Task: estimate the PET-OMat-S (machine-learned potential) result for TiZrCr₂N₄ (#25).
Answer: ΔH_f -1.09 eV/atom

Q: What does LDA give for ordered Co₂Sn₀.₅Ge₀.₅ (#187)?
A: The density of states within about 0.2 eV of the Fermi energy is 1.336 states/eV per atom and the largest atomic spin magnetic moment is 0.000 μB.